DFT results

the reaction HCOOH* → COOH* + H* on Mo(110) precovered with 2.3 (EtCp) per nm², 1.75 nm² cell by rev-vdW-DF2 (remark: this method missed its lab check on clean surfaces' barriers; the barrier may be far too high, as the path may not begin at the reactant's lowest pose) => transition-state energy relative to the adsorbed reactant 0.40 eV, Ea,rev (from separately adsorbed products) 0.75 eV
the reaction Rh(CH3C(O)CHC(CH2)O)* → Rh* + CH3C(O)CHC(CH2)O* on Rh(100) by r²SCAN+rVV10//rev-vdW-DF2 (remark: the same calculation in rev-vdW-DF2 missed its lab check; the barrier may be too low, as DFT didn't follow the whole path; an earlier saddle may be higher) => transition-state energy relative to the adsorbed reactant 0.92 eV
decomposition of surface-bound RuOF₄ to surface-bound RuOF₃ and F on Ru(0001) with 11.8 coadsorbed Si atoms per nm², 1.02 nm² cell by optB88-vdW//rev-vdW-DF2 (remark: the same calculation in rev-vdW-DF2 missed its lab check on clean surfaces' barriers; the surface itself rearranges; an adsorbed state may be short-lived; it may split as it lands; the layer has a lower arrangement that the search missed; further bonds break past the saddle) => transition-state energy relative to the adsorbed reactant 0.06 eV
CH₃C(CH₂)N_ad → CH₃CN_ad + CH₂_ad on Co-precovered CoSi₂(111) (Si-term., 2.7 Co_ad/nm²), 1.12 nm² cell by r²SCAN+rVV10//rev-vdW-DF2 (remark: the same calculation in rev-vdW-DF2 missed its lab check on clean surfaces' barriers; may include the slab's own magnetism) => transition-state energy relative to the adsorbed reactant 1.61 eV, Ea,rev (from separately adsorbed products) 0.90 eV, coverage-induced shift of the transition-state energy from its clean-surface value, both relative to the gas phase 0.47 eV